When the (011) surface of Rb2AgVS4 (Fddd) (ending in Rb over S, from the bulk band edges) is calculated with HSE, the E_vac − E_VBM is 4.50 eV.

We ran r²SCAN on interstitial C (Cᵢ) diffusion in zinc-blende BAs (-2 charge state) (remark: this method missed its lab check) and found that its diffusion barrier (at least along [0 0 1]) is 1.43 eV.

When N vacancy in Zn2Sn2As3N (C2) (in equilibrium with the phases into which the crystal would decompose) is calculated with r2SCAN with HSE06 band edges (remark: further charges may be stable), the formation energy with the Fermi level at midgap is 0.25 eV.

We ran r2SCAN with HSE06 band edges on Cl substituting for O in Bi₂Ge₃O₉ (P6₃/m, no. 176) (Wyckoff site 6h, x = 0.07, y = 0.8, z = 0.25, growth conditions giving the lowest defect formation energy) and found that its formation energy at the VBM for charge state +1 is -0.62 eV and its formation energy at the VBM for charge state -1 is 5.91 eV.